## Sc4PdPtCd2Zn4 (space group Cm)
DFT (PBEsol) results
enthalpy of mixing ΔH_mix from the Amm2 end members Sc2PtCdZn2 and Sc2PdCdZn2: 0.151 meV atom⁻¹

## C40 NbSi2
RPBE results
DOS near EF (about ±0.2 eV): 0.367 states/eV per atom

## C54-TiSi2, V_{Ti}^0, 36-atom cell
DFT-LDA results
DOS near EF (about ±0.4 eV): 0.412 states/eV per atom

## hafnium zirconium nitride (HfZrN) (space group Pmn2_1, orthorhombic)
DFT (PBE) results
remark: without LO-TO splitting
maximum zone-center phonon frequency (no LO-TO splitting): 537 cm^-1